CaGaBSnO6 in R3 by DFT-PBEsol → enthalpy of formation -2.2 eV/atom
Mg8Au3Bi2 in Cmmm, (010) surface, 7.3 Å film by DFT (r2SCAN) → work function φ 4.3 eV
Ba6Au2Al in Fmmm by DFT-PBEsol → bulk modulus B 18 GPa
Ga4Al2NP5 in P3m1, neutral Ga interstitial, 36-atom cell by hybrid DFT (HSE06) → calculated maximum gap around the Fermi energy 0.863 eV, calculated gap between the highest occupied and lowest unoccupied levels 0.000 eV